{"compound": "schafarzikite-type zinc antimonite", "method": "an optimally tuned hybrid (PBE-based)", "tuned SR EXX fraction [%]": 23.8, "second central moment of the Wannier function used in the tuning procedure [Å²]": 1.13}